Mo3Si5Ge (C2, monoclinic) was studied in HSE06, where its calculated bandgap energy equals 0.5 eV.
Within PBEsol, FeInF6 (iron indium fluoride) (R-3m, rhombohedral) (remark: not the ground state; doubtful) is found to have a calculated bandgap energy of 0.0 eV.
YTaGa intermetallic (P4/nmm, tetragonal) was studied in BEEF-vdW, where its calculated bandgap energy equals 0.0 eV.
Within evGW@r2SCAN, Ba3In2As2P2 (Cm, monoclinic) (+0.75% biaxial strain in the (001) plane) is found to have a calculated bandgap energy of 0.8 eV.
Within r²SCAN, Mg2Hg3Te5 (I-4m2) is found to have a calculated bandgap energy of 0.7 eV.
Co2NiAgAl4 intermetallic (Pmm2, orthorhombic) was studied in HISS, where its calculated bandgap energy equals 0.0 eV.
Within RS-DDH, Nb12WO33 (C2) (+0.5% biaxial strain in the (100) plane) is found to have a calculated bandgap energy of 3.7 eV.
ScAgSe2 (scandium silver selenide) (P-3m1, trigonal) was studied in HSE12, where its calculated bandgap energy equals 1.9 eV.
C28H30O2S2 (P-1, triclinic) was studied in r2SCAN+D3(BJ), where its calculated bandgap energy equals 0.8 eV.
In experiments on S (Fddd) at ambient pressure, the band gap is 2.6 eV (300 K). Within HISS, S (sulphur) (I4/mmm, tetragonal) (at 1 GPa) is found to have a calculated bandgap energy of 0.0 eV.
Within HSE06, Sr6IrO (strontium iridium oxide) (P-31m, trigonal) is found to have a calculated bandgap energy of 0.0 eV.
TiW2Al6 intermetallic (C222, orthorhombic) was studied in SOGGA, where its calculated bandgap energy equals 0.0 eV.
LiAgIn2Se4 (I-4) was studied in PBE0, where its calculated bandgap energy equals 2.4 eV.
Within PBEsol, MnAl2Pb (P63/mmc) is found to have a calculated bandgap energy of 0.0 eV.
C9H8BrNO2 (P-1, triclinic) (at 4 GPa) was studied in PBEsol+D3(BJ), where its calculated bandgap energy equals 1.5 eV.
Within evGW0@PBEsol, Cu3AuS2 (copper gold sulfide) (R32, rhombohedral) (+4.5% uniaxial strain along [0001], other dimensions held) (remark: doubtful: the step to a band edge, which was taken from another method's bands, may not hold here) is found to have a calculated bandgap energy of 1.7 eV.